First-principles data

Sn2Te3 (Pnma, no. 62) / vdW-DF3-opt2 / net magnetization: 0.00 Bohr magnetons per atom